## Ag24RhSb7O32 in P1
DFT-r2SCAN results
ΔH_f: -0.72 eV atom⁻¹

## Rh-Pt compound Rh5Pt2 in C2/m
DFT-r2SCAN results
total magnetic moment per atom: 0.00 μB/atom

## Cs2Pb2Te3 in C2/c, (010) surface
r²SCAN+rVV10 results
specific surface energy: 0.25 J/m²

## manganese boride Mn2B3 in Cmcm
r²SCAN+rVV10 results
remark: the magnetic order is undecided
maximum magnetic moment on an individual atom: 2.33 μB
magnetisation μ_0M: 1.35 T
Fermi-level spin polarization magnitude: 8 %
energy advantage of parallel spin alignment over the best alternative arrangement: 1 meV per magnetic atom